Simulation summary

Tungsten incorporated on the hafnium sublattice in ordered Hf0.25Zr0.25Ti0.5N in #166 (sublattice concentration 1/4) was studied in r2SCAN+SOC, where its mean density of states in a window of roughly ±0.4 eV centred on EF equals 0.381 states/eV per atom.

Within LDA, sulfur incorporated on the selenium sublattice (site 1 of 2) in Pd3NiSe6 in #146 (sublattice concentration 1/24) (remark: doubtful) is found to have a mean density of states in a window of roughly ±0.4 eV centred on EF of 0.518 states/eV per atom.

Iridium incorporated on the cobalt sublattice in Ba2CoZnN in #123 (sublattice concentration 1/6) was studied in PBEsol, where its mean density of states in a window of roughly ±0.4 eV centred on EF equals 0.599 states/eV per atom.

Manganese incorporated on the nickel sublattice (site 1 of 5) in TaNi14Ga in #123 (sublattice concentration 1/28) was studied in PBEsol, where its mean density of states in a window of roughly ±0.4 eV centred on EF equals 1.265 states/eV per atom, its spin polarization near the Fermi level equals -25.71 %, its net μ_spin per cell equals 10.91 μ_B and its maximum local spin moment equals 3.088 μ_B.